Simulation summary

According to r2SCAN+rVV10 with HSE06 band edges, monolayer PdS2 on TaSe2 (remark: this method failed a lab check: a barrier's change between two contacts, against spectra) has an electron injection barrier of 1.43 eV and a hole injection barrier of 0.807 eV.
At the r2SCAN+rVV10 with HSE06 band edges level, the Fe₃Si (111)/rhombohedral Al₂O₃ (0001) interface (remark: this method failed a lab check: a barrier's change between two metals on one substrate) shows an electron injection barrier of 3.27 eV and a hole injection barrier of 4.93 eV.